DFT results

TaVMoO8 [Cm, monoclinic] by r²SCAN -> minimum first-shell distance around Mo 1.714 Å, maximum first-shell Mo–neighbour separation r_max 2.230 Å
HfMo2N3 [C2/m] by PBEsol -> minimum first-shell distance around Mo 2.155 Å, maximum first-shell Mo–neighbour separation r_max 2.229 Å
ZrMo3Te8 [Pm, monoclinic] by rVV10 -> minimum first-shell distance around Mo 2.741 Å, maximum first-shell Mo–neighbour separation r_max 3.107 Å
Mo2Pt4NiSi5 [Pm, monoclinic] by r²SCAN -> minimum first-shell distance around Mo 2.473 Å, maximum first-shell Mo–neighbour separation r_max 3.029 Å
ZrMoO4 [P2_1, monoclinic] by PBEsol -> minimum first-shell distance around Mo 1.977 Å, maximum first-shell Mo–neighbour separation r_max 2.163 Å
W2MoReSe8 [Pm, monoclinic] by PBE+D3(BJ) -> minimum first-shell distance around Mo 2.489 Å, maximum first-shell Mo–neighbour separation r_max 2.820 Å
AlW2Mo3 [Pm, monoclinic] by r²SCAN -> minimum first-shell distance around Mo 2.686 Å, maximum first-shell Mo–neighbour separation r_max 3.253 Å
TaWMo2 [P2/m, monoclinic] by r²SCAN -> minimum first-shell distance around Mo 2.746 Å, maximum first-shell Mo–neighbour separation r_max 2.777 Å
MoCr3O8 [P2/m, monoclinic] by PBEsol -> minimum first-shell distance around Mo 1.899 Å, maximum first-shell Mo–neighbour separation r_max 1.998 Å
MoCrB8 [C2/m, monoclinic] by PBE -> minimum first-shell distance around Mo 2.177 Å, maximum first-shell Mo–neighbour separation r_max 2.312 Å
WMoS4 [Pm, monoclinic] by PBE+D3(BJ) -> minimum first-shell distance around Mo 2.401 Å, maximum first-shell Mo–neighbour separation r_max 2.407 Å
Mo4GaSe4S4 [Cm, monoclinic] by PBEsol -> minimum first-shell distance around Mo 2.325 Å, maximum first-shell Mo–neighbour separation r_max 2.915 Å
WMo [P2/m, monoclinic] by PBEsol -> minimum first-shell distance around Mo 2.715 Å, maximum first-shell Mo–neighbour separation r_max 2.726 Å
WMoSe2Te2 [Cm] by rev-vdW-DF2 -> minimum first-shell distance around Mo 2.543 Å, maximum first-shell Mo–neighbour separation r_max 2.729 Å
W2Mo2Se3Te5 [Pm] by r2SCAN+D3(BJ) -> minimum first-shell distance around Mo 2.526 Å, maximum first-shell Mo–neighbour separation r_max 2.859 Å